First-principles data

trigonal Cu2Mn (P-3m1) was studied in r2SCAN meta-GGA, where its theoretical band gap equals 0.00 eV.